Simulation summary

DFT (r2SCAN) gives the (010) surface of Bi2MgMnO6 (space group P21/c) a surface energy of 1.01 J m-2.